perovskite compound CaHfO3, coherently strained (001) film, biaxial ε_∥ = +3%, P21/m symmetry, referred to pseudocubic axes with b ≥ a
functional: r²SCAN+rVV10
remark: not checked against measurements
unit cell parameter a: 4.096 Å
b-axis length: 4.096 Å
cell parameter along the c axis: 3.915 Å
volume per formula unit: 65.64 Å^3
average inter-octahedral bond angle at the shared anions: 147.3 degrees
max(abs(α − 90°), abs(β − 90°), abs(γ − 90°)): 1.9 degrees

clean (100) facet of the cubic polymorph of TaN (distorted structure), F atom (bonded to Ta of the surface; one of 2 alike) of reacted CF4 (split into CF2 (on Ta) and 2 × F (on Ta)), surface concentration Γ = 0.65 nm⁻²
functional: r²SCAN on r²SCAN+rVV10 geometries
remark: the thin slab distorts; the surface is metastable, as it has a lower form; other products may be lower
F Bader charge (ground state): -0.69 e
Bader charge on F in the core-hole state, including the charge of the hole: 0.00 e
number of electrons gained by the adsorbate on core-hole formation from Bader analysis, which overestimates the charge transfer: 0.41

surface-bound SiBr3Cl on (10-11)-oriented hexagonal MoSi2 with silicon termination
functional: optB88-vdW//rev-vdW-DF2
remark: the same calculation in rev-vdW-DF2 missed its lab check
ΔE_ads (negative for stable adsorption): -0.65 eV
formation energy with HCl(g), SiH4(g), HBr(g) and H2(g) as reference species: -3.77 eV

amorphous indium gallium zinc oxide with an atomic ratio of In:Ga:Zn = 5:1:3, In atom (with a share of the trapped electrons; neighbours O at 2.10, 2.11, 2.28 and 2.30 Å; nearest metal In at 2.80 Å; 2.7 Å from the defect) at interstitial H (charge -1; as a hydroxyl; nearest metals Ga at 2.4 Å, Ga at 2.6 Å, Zn at 2.6 Å, In at 2.7 Å and In at 2.8 Å)
functional: LAK on r²SCAN geometries
remark: such values missed their lab check, which had only other elements; a learned potential made the glass; it may ionize in a larger cell; metals trap two of the electrons, and in HSE06 such forms are almost never as stable as charge +1; includes a lasting rearrangement of the glass
indium-115 quadrupolar coupling C_Q: 281 MHz
electric field gradient asymmetry parameter: 0.27

monoclinic HfO2 (P21/c), In on Hf's site next to a vacancy of O, charge +2, spin 1/2, on the O site with 3 Hf at a mean 2.08 Å, about C1 symmetry, nucleus: In with 6 O at 2.09 to 2.22 Å, part of the defect, 2.2 Å from the atom with the most spin
functional: HSE
remark: the sign means little, as η is near 1
quadrupolar coupling constant C_Q of ¹¹⁵In: -212 MHz
asymmetry parameter η: 0.90

neutral Si atom interacting with a neutral W atom in vacuum, lowest-energy electronic solution found, vs. two non-interacting atoms
functional: scalar-relativistic ωB97M-V
remark: not checked against measurements; lacks spin-orbit coupling, which matters here
two-body interaction energy at 1.5 Å separation: 10.88 eV
two-body interaction energy at 1.6 Å separation: 5.865 eV
two-body interaction energy at 1.8 Å separation: 0.299 eV
two-body interaction energy at 2 Å separation: -2.050 eV
two-body interaction energy at 2.2 Å separation: -2.679 eV

pristine NiAl(110), S atom (bonded to H and C, and to Ni of the surface) of intact adsorbed BuSH, surface concentration Γ = 1.08 nm⁻²
functional: PBEsol ΔSCF on r²SCAN+rVV10 geometries
remark: not checked against measurements
core-level S 2p3/2 binding-energy shift (relative to S bonded to H and C in gaseous BuSH, after adding the adsorbate-free surface's work function): -0.65 eV

indium gallium oxide (amorphous, 1 In per 5 Ga), Ga atom (bonded to 4 O; 3.86 Å from the defect) at an O vacancy holding one H (charge -1; as H on metal; the missing O was bonded to 3 Ga; nearest metals Ga at 1.8 Å, Ga at 1.9 Å, Ga at 2.2 Å, Ga at 3.3 Å and Ga at 3.9 Å)
functional: LAK on r²SCAN geometries
remark: such values missed their lab check; a learned potential made the glass; metals trap two of the electrons, and in HSE06 such forms are almost never as stable as charge +1
⁷¹Ga QCC (C_Q): -14.8 MHz

F-covered bixbyite In2O3(111) with 3.4 F atoms per nm², reaction In* + 3 F* + 3 HBr(g) → In vacancy + InBr3(g) + 3 HF(g) at a top In atom (originally bonded to 3 O and 3 F), 1.78 nm² supercell
functional: r²SCAN+rVV10
remark: this method missed its lab check on which materials etch
net reaction energy per atom removed: 4.15 eV

tetragonal YNiB4 (I4/mmm), r2SCAN-optimized geometry
functional: PBEsol + Boltzmann transport with a constant mean free path
remark: not checked against measurements
transverse ordinary magnetoresistance Δρ/ρ_0 (three-axis mean, B × mean free path = 100 T·nm): 2.3 %
transverse ordinary magnetoresistance Δρ/ρ_0 (three-axis mean, B × mean free path = 1000 T·nm): 49 %
longitudinal orbital MR (three-axis average, field × mean free path = 100 T nm): 1.0 %
longitudinal orbital MR (three-axis average, field × mean free path = 1000 T nm): 24 %

anti-aligned SnS2-on-GaS bilayer in the AbbA BaC registry, stacking sequence read from the bottom up, capital letters denote anions, lattice-matched by strain
functional: optB86b-vdW
remark: not checked against measurements
valence-band maximum (VBM) vs. vacuum above the slab: -6.315 eV
CBM vs. vacuum (top surface): -5.364 eV

α-cristobalite SiO2(101) with a trimethylsiloxy grafting density of 2.4 nm⁻² and 2.4 OH groups per nm², band of the antisymmetric deformation of CH3 bonded to Si (24 modes per cell), 1.6 nm² surface cell
functional: rev-vdW-DF2
remark: such values missed their lab check in r2SCAN+rVV10; one of several forms of this termination
intensity-weighted band center in the harmonic approximation: 1410 cm-1

diamond cubic Si (Fd-3m), In on Si's site next to interstitial Si, charge 0, spin 1/2, about Cs symmetry, nucleus: In with 5 Si at 2.44 to 2.79 Å, part of the defect, 2.52 Å from the atom with the most spin
functional: PBEsol on HSE06 geometries
remark: probably depends on the cell's size; the isotropic part lacks core polarization
¹¹⁵In isotropic hyperfine constant: 34.9 MHz
b(¹¹⁵In) (A∥ = a + 2b): 13.0 MHz

gaseous RhCp(CO)(PMe3), name: carbonyl(cyclopentadienyl)(trimethylphosphine)rhodium
functional: binary-encounter-Bethe (BEB) theory on Hartree-Fock orbitals with an ωB97M-V threshold
remark: not checked against measurements; Hartree-Fock's electronic state may differ from DFT's
electron-impact ionization rate constant (Maxwellian EEDF, T_e = 2 eV): 1.6e-15 m³/s
electron-impact ionization rate constant (Maxwellian EEDF, T_e = 3 eV): 8.8e-15 m³/s
electron-impact ionization rate constant (Maxwellian EEDF, T_e = 5 eV): 4.6e-14 m³/s
electron-impact ionization rate constant (Maxwellian EEDF, T_e = 10 eV): 2.2e-13 m³/s

2L H-MoTe2 (parallel, AbA BcB → AbA CaC sliding), in-plane lattice strained +4% along both axes, site letters run upward, cations lowercase and anions uppercase
functional: rev-vdW-DF2
remark: the same calculation in r2SCAN+rVV10 missed its lab check; sensitive to the choice of valence shells
Frenkel–Kontorova soliton width for a shear wall: 2.68 nm

vacancy-compensated Ca-doped Hf0.5Zr0.5O2 in the antipolar Pbca structure, 3.12% Ca on cation sites, 1.56% V_O on O sites, epitaxial constraint: polar phase (001), biaxial strain -1%, orientation of lowest energy for this phase, 1 SQS, Zr16Hf15CaO63
functional: LDA
remark: not checked against measurements
energy relative to the polar orthorhombic Pca2_1 film: -17.5 meV per formula unit

NH2 on the N/Ti-terminated (100) surface of TiN
functional: rev-vdW-DF2
remark: this method missed its lab check
formation energy w.r.t. NH3(g) + H2(g): -0.32 eV

reaction CF3CHF(g) + e⁻ → CF3CF⁺(g) + H(g) + 2e⁻, parent molecule: 1,2,2,2-tetrafluoroethyl radical
functional: CCSD(T)//ωB97X-D3(BJ)
remark: not checked against measurements
0 K thermochemical threshold energy: 14.53 eV

the reaction CH3C(CH2)N* → CH3C(CH)N* + H* on Co(0001)
functional: rev-vdW-DF2
remark: this method missed its lab check
forward activation barrier from the adsorbed reactant: 0.48 eV

amorphous In-Ga-Zn oxide (In:Ga:Zn = 3:1:1), O atom (bonded to 2 In and 2 Zn; 3.41 Å from the defect) at an O vacancy (charge 0; the missing O was bonded to 3 In and 1 Ga; nearest metals In at 1.7 Å, Ga at 1.7 Å, In at 2.6 Å, In at 2.8 Å and In at 3.5 Å)
functional: LAK on r²SCAN geometries
remark: such values missed their lab check; a learned potential made the glass; the sign means little, as η is near 1
¹⁷O NMR quadrupolar coupling parameter C_Q: -2.80 MHz

the aqueous cleavage of the Si-Ge bond of Si(GeH3)(OH)2-GeH3 (a cluster model of SiGe) by NH2O⁻, 3 further explicit waters, etchant at 1 mol/L, associative path
functional: r²SCAN-D4/SMD//B3LYP-D4
remark: this method missed its lab check; ωB97M-V's barriers for Ge and SiGe are far above those from measured etch rates
ΔG‡(25 °C, largest rise from reactants or any earlier minimum): 41.0 kJ/mol
log10 of the per-bond transition state theory rate in s⁻¹ at 25 °C in 1 M etchant: 5.6

elementary step CH3NCH* + * → CH3N* + CH* on Al-terminated Al3Ta(110)
functional: RPBE//rev-vdW-DF2
forward activation barrier from the adsorbed reactant: 1.26 eV

SOCl2/RuAl(110) adsorption system with a bare substrate, associative (non-dissociative) adsorption at 1.00 nm⁻²
functional: r²SCAN+rVV10
remark: partly dissociated, with a bond stretched by over 18%; at best metastable, as a reacted form is lower in r2SCAN+rVV10
slab deformation energy: 0.15 eV
deformation energy of the adsorbate: 2.26 eV
interaction term of the adsorption energy, with adsorbate and surface in their deformed geometries: -5.42 eV
nonlocal dispersion contribution to the adsorption energy: -0.46 eV
ΔZPE_ads: -0.01 eV
highest harmonic vibrational frequency of the adsorbate: 919 cm-1

amorphous indium gallium zinc oxide with an atomic ratio of In:Ga:Zn = 2:1:2, O atom (bonded to 2 In and 1 Ga; 3.17 Å from the defect) at an O vacancy (charge +2; the missing O was bonded to 1 In and 3 Zn; nearest metals Zn at 1.8 Å, Zn at 2.7 Å, In at 3.1 Å, Zn at 3.5 Å and Ga at 3.6 Å)
functional: r²SCAN
remark: not checked against measurements; a learned potential made the glass; includes a lasting rearrangement of the glass; without the cell's charged background, about 0.2 eV higher per unit of positive charge; with the core hole its sign may differ
O 1s XPS binding energy shift (initial-state approximation) referenced to the mean of all O sites in the defect-free film: -0.14 eV
initial-state O 1s core-level binding energy shift relative to the same atom in the defect-free structure: -0.26 eV

gas-phase bond fission of BHF yielding BF + H
functional: CCSD(T)//ωB97X-D3(BJ)
remark: not checked against measurements
dissociation energy at 0 K: 1.95 eV

neutral Mn atom interacting with a neutral Cd atom in vacuum, in the lowest electronic state located
functional: scalar-relativistic r²SCAN
ε_HOMO(R = 0.7 Å): -4.10 eV
ε_HOMO(R = 0.8 Å): -4.14 eV
ε_HOMO(R = 0.9 Å): -4.34 eV
ε_HOMO(R = 1 Å): -4.68 eV
ε_HOMO(R = 1.1 Å): -4.52 eV
ε_HOMO(R = 1.2 Å): -4.12 eV

F impurity at the Σ7 (21-30)[0001] symmetric tilt grain boundary in hexagonal close-packed Ru, solute coverage of one atom per 0.61 nm²
functional: r²SCAN
remark: not checked against measurements; the host has moments that may be an artifact
E(solute at its most stable site on either fracture surface) − E(solute on a substitutional site in bulk Ru): -5.80 eV

β-Si3N4, carbon-for-silicon substitution complexed with a nitrogen vacancy, charge 0, spin 1/2, on the N site with 3 Si at a mean 1.73 Å, about Cs symmetry, nucleus: Si with 3 N at 1.75 to 1.77 Å, 3.28 Å from the atom with the most spin
functional: HSE
Voronoi spin population of the atom: 0.011 electrons
local s-channel spin population (PAW-sphere projection): 0.001 electrons
PAW-sphere p spin population of the atom: 0.003 electrons
d-orbital spin population in the atom's PAW sphere: 0.001 electrons

wurtzite AlN with Ca on 8.33% of the cation sites and Si on 8.33% of the cation sites, (0001) film at +3% biaxial strain, one quasi-random Al40Ca4Si4N48 cell
functional: r²SCAN+rVV10
remark: this method missed its lab check
ion-clamped dielectric constant perpendicular to c: 4.44
high-frequency dielectric constant parallel to the c axis: 4.55

wurtzite GaN (P63mc), vacancy-assisted diffusion of substitutional beryllium on gallium sites, path: the lowest for long-range travel within one plane, charge -4
functional: HSE
remark: the pair may not be bound; a rival form or path lies close; not checked against measurements
activation volume for migration (positive when the barrier increases with pressure): 6.1 Å^3
slope of migration energy vs. tensile biaxial strain in the (001) plane: -175 meV/%
minimum strain derivative of the migration barrier over orientations, uniaxial stress along [100] (tensile strain positive): -80 meV/%
maximum strain derivative of the migration barrier over orientations, uniaxial stress along [100] (tensile strain positive): -49 meV/%

gas-phase reaction SiH2(NEt2)2 + NH3 → SiH(NH2)(NEt2)2 + H2
functional: transition-state theory on ωB97M-V//PBE0-D3(BJ)
remark: not checked against measurements; the barrier from the reactants' complex may be much higher
common logarithm of the pseudo-unimolecular rate constant in s⁻¹ at 200 °C with the co-reactant at 100 Pa: -14.4
common logarithm of the pseudo-unimolecular rate constant in s⁻¹ at 300 °C with the co-reactant at 100 Pa: -11.7
common logarithm of the pseudo-unimolecular rate constant in s⁻¹ at 400 °C with the co-reactant at 100 Pa: -9.7

alpha-Al2O3 (R-3c), interstitial iron atom, charge +1, spin 3/2, about Ci symmetry, nucleus: Al with 6 O at 1.84 to 1.98 Å, 3.68 Å from the atom with the most spin, mean of 2 alike
functional: DD-PBE0 on HSE06 geometries
²⁷Al nuclear quadrupole coupling constant (NQCC): -2.47 MHz
Voronoi spin population of the atom: 0.002 electrons